## a-SiO₂ with a surface OH coverage of 4.1 per nm², reaction O-H* + Cu(dmap)2 → O-Cu(dmap)* + Hdmap (Cu(dmap)2 = bis(1-dimethylamino-2-propoxo)copper) at a full inhibitor layer of (dimethylamino)trimethylsilane (bound by SiMe3(NMe2) + H* → SiC3H9* + C2H7N; 2.8 per nm²), less one molecule per cell,, slab cell with a surface area of 1.45 nm²
r²SCAN+rVV10 results
remark: an unconfirmed saddle; one patch of a glass that a learned potential made; the slab has a lower form
reacting H-O distance at the transition state (shortest of 4): 1.00 Å
reacting H-O distance at the transition state (longest of 4): 1.73 Å
reacting Cu-O distance at the transition state (shorter of two): 2.07 Å
reacting Cu-O distance at the transition state (longer of two): 2.10 Å
reacting Cu-N distance at the transition state: 2.09 Å

## bare Mo(110) surface, reaction [C8H17O3P]H* + MoO2Cl2 → [C8H17O3P]MoOCl2(OH)* at a full inhibitor layer of octylphosphonic acid (bound by OctPO3H2 → PC8H18O3* + ½ H2; 5.9 per nm²), less one molecule per cell,, slab cell with a surface area of 1.54 nm²
r²SCAN+rVV10 results
remark: an unconfirmed saddle; other bonds change too; the reference layer relaxed to a lower form
reacting H-O distance at the transition state (shorter of two): 1.10 Å
reacting H-O distance at the transition state (longer of two): 1.37 Å
reacting Mo-O distance at the transition state: 2.23 Å

## bare Ru(101̄0) surface, reaction [C6H5N]H* + MoO2Cl2 → [C6H5N]MoOCl2(OH)* at a full inhibitor layer of aniline (bound by aniline → C6H6N* + ½ H2; 3.3 per nm²), slab cell with a surface area of 0.92 nm²
r²SCAN+rVV10 results
remark: an unconfirmed saddle; its electronic state is in doubt; r2SCAN+rVV10's magnetism here may be an artefact
reacting H-O distance at the transition state: 1.21 Å
reacting Mo-N distance at the transition state: 2.11 Å
reacting N-H distance at the transition state: 1.31 Å

## a-HfO₂ with a surface OH coverage of 6.7 per nm², reaction O-H* + HfCp(OMe)3 → O-Hf(C5H5)(OMe)2* + MeOH (HfCp(OMe)3 = (cyclopentadienyl)trimethoxohafnium) at a full inhibitor layer of aniline (bound by aniline + OH* → C6H6N* + H2O; 4.2 per nm²), slab cell with a surface area of 1.19 nm²
r²SCAN+rVV10 results
remark: a surface atom is drawn up, over an unknown barrier; an unconfirmed saddle; one patch of a glass that a learned potential made
reacting H-O distance at the transition state (shorter of two): 1.16 Å
reacting H-O distance at the transition state (longer of two): 1.27 Å
reacting Hf-O distance at the transition state (shorter of two): 2.10 Å
reacting Hf-O distance at the transition state (longer of two): 2.43 Å